First-principles data

According to r²SCAN, a (001) surface slab of KF (about 14 Å thick, with Ag for the outermost K) has an electron affinity of 4.21 eV. At the PET-OMat-S+D3(BJ) (machine-learned potential) level, Ga2TeSe (P3m1) shows an energy of formation of -0.41 eV per atom. At the HSEsol level, a (001) slab of rock-salt EuO (5.1 Å film) shows a net moment of 3.50 μB per atom. According to GGA-PBE, In substituting for Si in a sheet of SiS2 (1 in 8) has a lattice constant a of 6.060 Å, a lattice constant b of 7.952 Å, a height between the outermost atoms of 3.704 Å, a mean distance from the doped site to its 4 nearest neighbours of 2.497 Å and a change in area per atom of 0.079 %. According to PBE+D3(BJ), a (100) slab of tetragonal MgPbO2 (P4/nmm) (4.0 Å film) has an ionization potential of 4.60 eV. At the GGA-PBEsol level, orthorhombic Si3C (Pmn21) shows a density of states within about 0.4 eV of the Fermi level of 0.142 states/eV per atom. At the r²SCAN+D3(BJ) level, TaNbW2Se6S2 (Pm) shows a volume of 20.7 Å³ per atom. According to PET-OMAD-S (machine-learned potential), tetragonal Pb2MoWO8 (I-4) has a volume of 14.8 Å³ per atom. At the SevenNet-l3i5 (machine-learned potential) level, monoclinic Rb2Mg8YLuSb8 (C2/m) shows a volume of 30.2 Å³ per atom. According to PET-OMat-S (machine-learned potential), a (001) slab of orthorhombic AlCu (Pmmn) (5.2 Å film) has a surface energy of 1.24 J/m². At the PBE+D3(BJ) level, a neutral P vacancy in CdZnP2S6 (C2) (30-atom cell) shows a mean outward shift of the defect site's first shell of neighbours of -0.384 Å and a largest shift of a host atom of 1.678 Å. At the optB88-vdW level, a 2D sheet of 2H-NbS2 (1 layer) shows a work function of 6.37 eV. According to GGA-PBE, a neutral scandium monovacancy (site 2 of 2) in trigonal GeSc4Te7 (P-3m1) (36-atom cell, from the pure elements) (remark: doubtful) has a defect formation energy of 4.28 eV. According to PBE+D3(BJ), Bi substituting for Te in HfTe2 (P-3m1) (under -2% of biaxial strain in the (0001) plane, 1 in 18) has a density of states within about 0.4 eV of the Fermi level of 0.349 states/eV per atom. At the PBE+D3(BJ) level, monoclinic BiVS2Se2 (Pm) shows a mean spacing of the layers of 5.466 Å. According to DFT-LDA, monoclinic MgCd4ZnS6 (Pm) has a density of 4.460 g/cm³, a mean distance to the nearest neighbour of 2.413 Å, a lattice constant a of 6.936 Å, a lattice constant b of 3.997 Å, a lattice constant c of 9.826 Å and a β of the conventional cell of 90.08 °.